{"formula": "Cu3VO5", "sg": "P-1", "xc": "r2SCAN+U", "average volume per atom [Å³ per atom]": 10.5}
{"formula": "YCoHfN3", "sg": "Cm, monoclinic", "xc": "r2SCAN meta-GGA", "E_form [eV atom⁻¹]": -1.23}
{"formula": "Cu2CrO5", "sg": "I4_1/a, tetragonal", "xc": "HSE06 hybrid DFT", "HSE06-calculated average altermagnetic (AM) splitting of opposite-spin bands [eV]": 0.103}
{"formula": "LaNiInRuO6", "sg": "P-1, triclinic", "xc": "r2SCAN+U", "E_form [eV atom⁻¹]": -2.07}